Simulation summary

At the HSE06 level, a neutral In-on-Si antisite (In_Si) in Ca5InSi2 (Fmmm) (32-atom supercell, referenced to the pure elements) (remark: doubtful: it includes the strain energy of another functional's geometry) shows an energy of formation of 0.6 eV.